monoclinic ZrO$_2$ [P2$_1$/c], ($\mathrm{C_{O}}$ + $\mathrm{H_{i}}$) complex, charge +1, at a 3-fold site of O, C1 symmetry, local vibrational mode: the 2nd highest of 3, a bend or wag of H across its bond to C by r2SCAN → proportion of the vibrational mode's kinetic energy localised on the hydrogen of the defect 0.90, proportion of the vibrational mode's kinetic energy localised on the carbon of the defect 0.06, fraction of the mode's kinetic energy on one O atom 1.50 Å from the defect C atom 0.04
diamond cubic Si, ($\mathrm{H_{i}}$ + $\mathrm{N_{i}}$) complex, charge 0, C1 symmetry, local vibrational mode: the 4th highest of 4 by r2SCAN (remark: the structure may be metastable in r2SCAN) → mode KE fraction on one Si (1.71 Å from defect N) 0.34, mode KE fraction on one Si (1.70 Å from defect N) 0.34, proportion of the vibrational mode's kinetic energy localised on the nitrogen of the defect 0.27, vibration angle of the defect's N atom from a ⟨110⟩ direction 5 degrees